Calculated properties

| crystal | space group | system | theory | result |
|---|---|---|---|---|
| NaInGeO4 | #62 | (010) face | r2SCAN+rVV10 | ionisation energy I at the semilocal level 6.82 eV; E_vac − E_CBM (semilocal DFT) 3.83 eV |
| MgSeO3 | R-3 | (0001) surface | r2SCAN+rVV10 | ionisation energy I at the semilocal level 5.85 eV; E_vac − E_CBM (semilocal DFT) 1.52 eV |
| YBiO4 | #15 | - | r2SCAN+rVV10 | E_form -2.24 eV per atom |
| TaNbC2 | #194 | - | r2SCAN | E_form -0.69 eV per atom |
| Pd2Ga3 | #139 | - | a learned potential, on a structure that the potential relaxed and DFT didn't | V_MLIP (MLIP-relaxed geometry, not DFT-relaxed) 14.74 Å³ per atom; formation energy from a machine-learning potential on its own relaxed structure without DFT relaxation -0.543 eV per atom; ML-potential decomposition energy (negative if stable, structure relaxed by the potential and not by DFT) 77 meV/atom |
| Pt3P2 | #72 | - | r2SCAN | calculated bandgap energy 0.00 eV |
| Σ5(310) symmetric tilt grain boundary of Ni with segregated B and Nb | - | - | PBE | work of separation 4.47 J/m^2; GB segregation energy -1.22 eV per solute; embrittling energy -0.553 eV per solute; segregation energy of the most weakly bound segregant -0.952 eV |
| ZrMoRu2P2 | #31 | - | PBEsol | E_form -0.90 eV per atom |